DFT results

AM05 predicts that L21-Ni2TiAl has an enthalpy of formation of -0.63 eV atom⁻¹.